- In$_{3}$Sc$_{4}$N$_{7}$ (No. 160): r2SCAN (remark: doubtful: it includes the strain energy of another functional's geometry) energy measured from that of the R$\bar{3}$m ordering with an unlike-pair fraction of 14% 7.043 meV/atom